{"formula": "reaction NH3* + O* → NH2* + OH* on Si-terminated TaSi2(10-12)", "xc": "rev-vdW-DF2", "remark": "this method missed its lab check; the surface itself rearranges; the barrier may be too low, as DFT didn't follow the whole path", "activation barrier with respect to the separately adsorbed reactants [eV]": 0.80}
{"formula": "amorphous SiO2 between TiN(001) electrodes with 1.7 more O per nm²", "case": "O atom (bonded to 2 Si at 1.71 Å and 1 Ti at 2.19 Å; 2.1 Å into the amorphous SiO2 from the electrode's outer plane) in a stack", "xc": "LAK ΔSCF on r2SCAN geometries", "remark": "atoms' shifts narrowly missed their lab check; one small model of the interface; the shift's zero is unsure by a few tenths of an eV", "core-level shift (CLS) of O 1s from its mean binding energy in amorphous SiO2 between 3 and 5.5 Å from the metal [eV]": 0.01}
{"formula": "amorphous SiO2 with 4.1 OH per 100 Å² of surface", "case": "reaction O-H* + HfCp2Cl2 → O-Hf(C5H5)Cl2* + CpH (HfCp2Cl2 = dichlorobis(cyclopentadienyl)hafnium) at a full inhibitor layer of (dimethylamino)trimethylsilane (bound by SiMe3(NMe2) + H* → SiC3H9* + C2H7N; 2.8 per nm²), 1.45 nm² periodic slab model", "xc": "r2SCAN+rVV10", "remark": "a spectator ligand has slipped on or left its metal; one patch of a glass that a learned potential made; the slab has a lower form", "transition-state H–C distance (reacting atoms) [Å]": 1.29, "transition-state Hf–O distance (reacting atoms) [Å]": 2.21, "transition-state O–H distance (reacting atoms) [Å]": 1.45, "reacting Hf-C distance at the transition state, shortest of 5 [Å]": 2.46, "transition-state Hf···C separation, maximum of 5 reacting pairs [Å]": 2.64}
{"formula": "cuprite Cu2O", "case": "Cu vacancy, charge -1, atom: O with 3 Cu at 1.81 to 1.82 Å, 1.6 Å from the defect", "xc": "HSE06 ΔSCF on r2SCAN geometries", "remark": "such values missed their lab check", "O 1s core-level shift relative to the perfect crystal [eV]": -1.94}
{"formula": "α-GeSe", "sg": "Pnma", "case": "interstitial N", "xc": "HSE06", "remark": "a charge may not be stable; a lower state may be missing; this method missed its lab check", "transition level (-1/-3) above Ev [eV]": 1.22, "transition level (-1/-3) below Ec [eV]": 0.14}
{"formula": "H transfer to the surface, AlH2(N(CH3)3)* → AlH(N(CH3)3)* + H*, on Co(0001)", "xc": "r2SCAN+rVV10//rev-vdW-DF2", "remark": "this method puts whole depositions too far uphill", "reaction energy with each species adsorbed separately [eV]": -0.10}
{"formula": "wurtzite CdSe", "sg": "#186", "case": "Ta at the Cd position", "xc": "DD-RSH-CAM", "nearest-neighbor Ta-Se distance (charge state +3) [Å]": 2.42, "off-center distance of the Ta dopant, charge state +3 [Å]": 0.02, "nearest-neighbor Ta-Se distance (charge state +2) [Å]": 2.48, "off-center distance of the Ta dopant, charge state +2 [Å]": 0.02}
{"formula": "diamond cubic Si", "sg": "#227", "case": "pair made of substitutional Ga and substitutional Ga, charge -1, spin 1/2, about D3d symmetry, nucleus: Si with 4 Si at 2.34 to 2.36 Å, 3.88 Å from the atom with the most spin, mean of 12 alike", "xc": "PBEsol on HSE06 geometries", "site spin magnetisation (Voronoi-cell integration) [electrons]": 0.002}
{"formula": "thermal ALD recipe for PtSi (pulse order: Pt(acetylacetonate)2, SiH3Cl) on PtSi(011) with Si surface termination (b < a < c cell)", "case": "doses: 10 Pa for 2 s then 100 Pa for 10 s, with 5 s purges, acac: acetylacetonate", "xc": "a mean-field microkinetic model on RPBE//rev-vdW-DF2 (worse than guessing on published processes)", "remark": "this model missed its lab check; the model has no sink for the precursor's carbon, so any that stays limits growth; saturation is unsure, as dense layers rebuild the surface; no growth of PtSi; that may be false, as this functional puts deposition too far uphill", "net growth per cycle of platinum at a deposition temperature of 100 °C [atoms/nm²]": 0.00, "net growth per cycle of silicon at a deposition temperature of 100 °C [atoms/nm²]": 0.00, "net growth per cycle of platinum at a deposition temperature of 200 °C [atoms/nm²]": 0.00, "net growth per cycle of silicon at a deposition temperature of 200 °C [atoms/nm²]": 0.00, "net growth per cycle of platinum at a deposition temperature of 300 °C [atoms/nm²]": 0.00, "net growth per cycle of silicon at a deposition temperature of 300 °C [atoms/nm²]": 0.00}
{"formula": "clean Rh(111)", "case": "surface Rh atom (bonded to 9 Rh, and to Cl and Si of the adsorbate; 0.1 Å above the adsorbate-free surface's top heavy atom) beside intact adsorbed SiCl2, adsorbate coverage of 1.01 per nm²", "xc": "r2SCAN+rVV10", "remark": "at best metastable, as a reacted form is lower", "min. Rh-Rh bond distance [Å]": 2.66, "longest Rh–Rh bond [Å]": 2.76, "surface–adsorbate Rh–Cl bond length [Å]": 2.50, "surface–adsorbate Rh–Si bond length [Å]": 2.78}
{"formula": "bare Mo(110)", "case": "surface Mo atom (bonded to 10 Mo, and to S of the adsorbate; level with the adsorbate-free surface's top heavy atom; one of 3 alike) beside reacted COS (split into CO (on Mo) and S (on Mo)), coverage 0.89 per nm²", "xc": "PBEsol ΔSCF on r2SCAN+rVV10 geometries", "remark": "its lab check passed, but had no case like this; other products may be lower", "Mo 3d5/2 core-level binding energy (CLBE, Fermi-level reference, aligned to one measured peak) [eV]": 227.79, "Mo 3d5/2 relative binding energy (substrate line set to zero) [eV]": -0.11}
{"formula": "gas-phase reaction AsH2(NEtMe) → AsH2 + NEtMe", "xc": "CCSD(T)//PBE0-D3(BJ)", "remark": "not checked against measurements", "BDE at 298 K [kJ/mol]": 224.7}